Task: estimate the HSE06 with spin-orbit coupling where it matters, at 300 K result for orthorhombic ZnAs.
Answer: HSE06 hole DOS mass 0.55 m_0

Task: estimate the HSE06 with spin-orbit coupling where it matters, at 300 K result for ZnCu2SiSe3S [Cm].
Answer: HSE06 hole DOS mass 0.72 m_0

Task: estimate the HSE06 with spin-orbit coupling where it matters, at 300 K result for Ca(N3)2 [Fddd].
Answer: HSE06 hole DOS mass 7.75 m_0

Q: What does HSE06 with spin-orbit coupling where it matters, at 300 K give for Ga2Ag2Te3S [C2]?
A: The HSE06 hole DOS mass is 0.41 m_0.